Calculated properties

Within LDA on r2SCAN+rVV10 geometries, an isolated slab with 8 metal-atom layers built from bulk non-polar Pbcn HfO2 in the (010) orientation (indices defined for lattice constants 4.9, 5.7, 5.2 Å, nothing adsorbed) (remark: not checked against measurements) is found to have a γ_surf (mean of both faces) of 1.62 J m⁻², an energy with respect to the bulk monoclinic (P21/c) phase of 507.8 meV per cation, a bulk energy difference ΔE, parent phase minus monoclinic (P21/c) phase of 184.9 meV per cation and a size of the vacuum-level shift from one face to the other of 0.00 eV. a free-standing (101) film of 6 cation layers cut from rutile (P42/mnm) SnO2 (in-plane lattice relaxed, with areas as cut, bare) was studied in PBEsol on r2SCAN+rVV10 geometries (remark: not checked against measurements), where its γ_surf (mean of both faces) equals 1.54 J m⁻², its excess energy over the rutile-type (P42/mnm) bulk crystal equals 437.0 meV per cation and its size of the vacuum-level shift from one face to the other equals 0.00 eV.